Within r2SCAN+rVV10, triclinic C13H13N3O5 (P-1, #2) is found to have an electron mass (at 15° from the normal to the ac plane) of 23 m_e.
monoclinic Rb2SbB3O8 (P2_1/c, #14) was studied in r²SCAN, where its electron mass (at 15° from a) equals 0.59 m_e, its electron mass (along b) equals 0.72 m_e and its electron mass (at 15° from the normal to the ab plane) equals 0.81 m_e.
monoclinic SrAuF6 (C2/m, #12) was studied in r²SCAN, where its electron mass (at 3° from the normal to the bc plane) equals 1.3 m_e, its electron mass (at 3° from c) equals 2.2 m_e and its electron mass (along b) equals 4.8 m_e.
monoclinic Na2YMoF8 (P2/m, #10) was studied in r2SCAN+U, where its electron mass (along c) equals 5.2 m_e and its electron mass (along b) equals 18 m_e.